We ran r2SCAN on monoclinic KScH2As2O8 (C2/c) and found that its phonon free energy at 50 K is 105 meV per atom, its phonon free energy at 100 K is 103 meV per atom, its phonon free energy at 200 K is 93 meV per atom, its phonon free energy at 298 K is 76 meV per atom, its phonon free energy at 600 K is -6 meV per atom and its phonon free energy at 1000 K is -165 meV per atom. When rhombohedral Ca2ZnMoO6 (R3) is calculated with r2SCAN, the rms vibrational amplitude of calcium along a single axis at T = 298 K is 0.095 Å, the rms vibrational amplitude of zinc along a single axis at T = 298 K is 0.082 Å, the rms vibrational amplitude of molybdenum along a single axis at T = 298 K is 0.067 Å and the rms vibrational amplitude of oxygen along a single axis at T = 298 K is 0.093 Å. When holes in t-CPPD (Ca2P2O7·2H2O) is calculated with HSE06 + spin-orbit coupling (remark: The holes are so heavy that they may hop rather than move in bands, which the calculation assumes), the Seebeck coefficient S at T = 900 K and doping concentration 1e+18 cm⁻³ is 823 uV/K, the Seebeck coefficient S at T = 900 K and doping concentration 1e+19 cm⁻³ is 624 uV/K, the Seebeck coefficient S at T = 900 K and doping concentration 1e+20 cm⁻³ is 426 uV/K and the Seebeck coefficient S at T = 900 K and doping concentration 1e+21 cm⁻³ is 226 uV/K. When eulytite-type Bi4Ge3O12 is calculated with r2SCAN, the mean CLTE (100 K) is 4.3 ppm/°C, the mean CLTE (200 K) is 6.2 ppm/°C, the mean CLTE (300 K) is 7.1 ppm/°C, the mean CLTE (400 K) is 7.6 ppm/°C, the mean CLTE (500 K) is 7.9 ppm/°C and the mean CLTE (700 K) is 8.2 ppm/°C. Experiment gives it a linear thermal expansion coefficient of 7.15 10⁻⁶/K (eulytine, single crystal). When tetragonal K2PtBr4 (P4/mmm) (temp. 300 K) is calculated with r2SCAN+rVV10, the frequency at 50% cumulative lattice thermal conductivity is 27 cm⁻¹ and the frequency at 90% cumulative lattice thermal conductivity is 86 cm⁻¹. When monoclinic Rh2Te2IBr (Cm) is calculated with r2SCAN+rVV10 (remark: without LO-TO splitting), the top zone-centre optical mode is 234 cm⁻¹. When monoclinic Na2HPO3 (P2_1/c) is calculated with r2SCAN, the root mean square displacement (RMSD) of Na along the crystallographic a axis at 298 K is 0.133 Å, the r.m.s. amplitude of vibration of sodium parallel to the b axis at 298 K is 0.131 Å, the rms thermal displacement of Na atoms parallel to c at 298 K is 0.123 Å, the root mean square displacement (RMSD) of H along the crystallographic a axis at 298 K is 0.175 Å, the r.m.s. amplitude of vibration of hydrogen parallel to the b axis at 298 K is 0.149 Å and the rms thermal displacement of H atoms parallel to c at 298 K is 0.185 Å. When Li3FeN2 (Ibam) is calculated with r2SCAN, the energy above the hull (EAH) is 0.0 meV per atom, the E_coh is 3.73 eV/atom and the ρ is 3.16 g/cm3.